| Formula | Case | Method | Mean density of states in a window of roughly ±0.2 eV centred on EF [states/eV per atom] | Spin polarization near the Fermi level [%] | Largest on-site spin moment [μB] |
|---|---|---|---|---|---|
| NiAg3 intermetallic | (111) slab, about 9 Å thick, with Pt for the outermost Ag | DFT-PBEsol | 1.207 | -60.58 | 0.603 |